First-principles data

Q: What does r²SCAN+rVV10 give for the Mössbauer hyperfine parameters of 119Sn in Sn₂Pb₃GeTe₆ [C2/m]?
A: The Sn IS vs. CaSnO₃ or SnO₂ is 3.55 mm/s, the quadrupolar splitting for Sn is -0.05 mm/s, the tin electric field gradient (Vzz) is 0.61 ×10²¹ V/m² and the EFG asymmetry (Sn) is 0.24.

Task: estimate the HSE06 result for In2Cr2TiS6 [C2/m].
Answer: computed VBM–CBM gap 0.8 eV